DFT results

| Compound | Space group | System | Functional | Density [g/cm³] | Average nearest-neighbor distance [Å] | Shortest Nb nearest-neighbour distance [Å] | Longest Nb–neighbour distance in the first coordination sphere [Å] | Mean ε_trans [%] |
|---|---|---|---|---|---|---|---|---|
| Na2NbO6Ta | Fm-3m | uniaxial strain ε = -1% along [110] | DFT-r2SCAN | 5.634 | 2.129 | 1.968 | 1.975 | 0.303 |